DFT results

- MnIrCoAl (space group P4/nmm): SevenNet-0 (machine-learned potential) energy relative to the F-43m ordering 62.05 meV/atom
- HfCoPdIn (space group #215): DFT-r2SCAN (remark: doubtful: it includes the strain energy of another functional's geometry) energy relative to the F-43m ordering -32.17 meV/atom
- ZrNH (space group P4/nmm): B1WC (remark: doubtful: it includes the strain energy of another functional's geometry) energy relative to the F-43m ordering 187.7 meV/atom
- LiNbIrAl (space group #111): HISS (remark: doubtful: it includes the strain energy of another functional's geometry) energy relative to the F-43m ordering 138.1 meV/atom
- MnTaMoIr (space group #129): PET-OMat-S (machine-learned potential) energy relative to the F-43m ordering 6.367 meV/atom
- MgZrRuRh (space group #111): DFT-r2SCAN (remark: doubtful) energy relative to the F-43m ordering 15.99 meV/atom
- KBaHgSb (space group P4/nmm): DFT (LDA) (remark: doubtful: it includes the strain energy of another functional's geometry) energy relative to the F-43m ordering 25.27 meV/atom
- TaTcIrAl (space group #131): PET-MAD-S 1.6 (machine-learned potential) energy relative to the F-43m ordering 37.35 meV/atom
- TiFeCoSi (space group #93): DFT-r2SCAN (remark: doubtful: it includes the strain energy of another functional's geometry) energy relative to the F-43m ordering 163.3 meV/atom
- HfRuRhIn (space group P-43m): DFT (LDA) (remark: doubtful: it includes the strain energy of another functional's geometry) energy relative to the F-43m ordering -9.186 meV/atom
- MgZrIrCo (space group #215): DFT (LDA) (remark: doubtful: it includes the strain energy of another functional's geometry) energy relative to the F-43m ordering 52.39 meV/atom
- YScZnIn (space group #215): vdW-DF3-opt2 (remark: doubtful: it includes the strain energy of another functional's geometry) energy relative to the F-43m ordering -8.163 meV/atom
- MgIrAgIn (space group #131): DFT-PBEsol (remark: doubtful) energy relative to the F-43m ordering 9.212 meV/atom
- AuZnAs (space group #129): SCAN+rVV10 (remark: doubtful: it includes the strain energy of another functional's geometry) energy relative to the F-43m ordering 50.90 meV/atom
- SnSiO4 (space group #91): WC (remark: doubtful: it includes the strain energy of another functional's geometry) energy relative to the F-43m ordering 27.97 meV/atom
- WMnFeGa (space group P-42m): DFT (LDA) (remark: doubtful: it includes the strain energy of another functional's geometry) energy relative to the F-43m ordering 35.99 meV/atom